Simulation summary

amorphous InGaZnO4 of low density (5.53 g/cm³), O atom (bonded to 1 In, 1 Ga and 2 Zn; 3.19 Å from the defect) at an O vacancy (charge 0; the missing O was bonded to 2 In and 1 Ga; nearest metals Ga at 1.8 Å, In at 1.8 Å, In at 2.7 Å, Ga at 2.9 Å and Zn at 3.3 Å) by r2SCAN meta-GGA (remark: such values missed their lab check; a learned potential made the glass) → ¹⁷O quadrupolar coupling constant C_Q -4.16 MHz, η (EFG) 0.43